Simulation summary

1. ordered Mg₀.₂Zn₀.₈O in #119: PBEsol reciprocal of the direction-averaged inverse hole effective mass 0.634 mₑ, G_Hill 40.87 GPa, Young's modulus (Voigt–Reuss–Hill average) 111.7 GPa, C11 215.1 GPa, C12 79.70 GPa